First-principles data

## oxidative addition Ir(CH2CHCH2)(CO)2(g) + HI(g) → IrH(CH2CHCH2)I(CO)2(g)
ωB97X-D3(BJ) results
Hirshfeld partial charge on the Ir atom of the first reactant: 0.00 e
bond distance d(I–H) (reactant 2, reacting bond): 1.61 Å
I-H Mayer BO (reacting bond, reactant 2): 0.99
Hirshfeld charge of the iodine atom in the second reactant: -0.06 e